HSE06+rVV10 on r2SCAN+rVV10 geometries predicts that one Pb atom on free-standing monolayer 1H-WSe2 with two neighbouring Se vacancies in the upper face (where it lands from above, in a periodic sheet of 79 atoms) has a highest occupied molecular orbital (HOMO) energy with respect to the vacuum on the atom's side of the sheet of -5.10 eV and an ε$_{LUMO}$ relative to E$_{vac}$ on the atom's side of -4.27 eV. HSE06+rVV10 on r2SCAN+rVV10 geometries predicts that lone strontium adatom on suspended monolayer 1H-MoSe$_{2}$ with one oxygen dopant replacing an Se atom of the upper face (where it lands from above, in a periodic sheet of 81 atoms) has a highest occupied molecular orbital (HOMO) energy with respect to the vacuum on the atom's side of the sheet of -3.62 eV and an ε$_{LUMO}$ relative to E$_{vac}$ on the atom's side of -3.16 eV. r2SCAN+rVV10 predicts that one Ti atom on free-standing single-layer trigonal-prismatic (1H) MoS$_{2}$ with one top-face S vacancy, at 2% biaxial tensile strain (where it lands from above, in a periodic sheet of 80 atoms) has a highest occupied molecular orbital (HOMO) energy with respect to the vacuum on the atom's side of the sheet of -5.58 eV and an ε$_{LUMO}$ relative to E$_{vac}$ on the atom's side of -4.45 eV. r2SCAN+rVV10 gives one Mg atom on a free-standing trigonal-prismatic (1H) WSe$_{2}$ monolayer missing two adjacent Se atoms from its upper face (where it lands from above, in a periodic sheet of 79 atoms) a highest occupied molecular orbital (HOMO) energy with respect to the vacuum on the atom's side of the sheet of -4.62 eV and an ε$_{LUMO}$ relative to E$_{vac}$ on the atom's side of -4.01 eV.